Simulation summary

Within mBEEF, the sodium rhodium fluoride NaRhF6 [R-3] is found to have a calculated band gap of 0.00 eV.